DFT results

Al5 Ir1 Ti2 in C222 by GGA-PBEsol => bulk modulus 139 GPa